Calculations on CuSeY2 (Cmcm) with PET-OMAD-S (machine-learned potential) (remark: without LO-TO splitting) yield a highest zone-center phonon frequency of 228 cm-1. With PET-OMAD-S (machine-learned potential), we obtain for Pd4Si (P4/nbm) (remark: without LO-TO splitting) a highest zone-center phonon frequency of 383 cm-1. With PET-OMat-S (machine-learned potential), we obtain for SnGeSi4 (I-4m2) (remark: without LO-TO splitting) a highest zone-center phonon frequency of 451 cm-1. With DFT (PBEsol), we obtain for MgCu2In (P63/mmc) (remark: without LO-TO splitting) a highest zone-center phonon frequency of 273 cm-1.